Computed values

crystal	system	functional	lowest Wiberg bond order from In to the ligand's carbonyl O	highest Wiberg bond order from In to the ligand's carbonyl O	lowest Wiberg bond order from In to water	highest Wiberg bond order from In to water
In(C$_5$HF$_6$O$_2$)(H$_2$O)$_4$²⁺ (aq)	octahedral, singlet, ligand bound by 2 carbonyl O; ligand, in any protonation state: hexafluoroacetylacetonate	ωB97M-V/SMD//B3LYP-D4 with no outer waters	0.35	0.36	0.32	0.33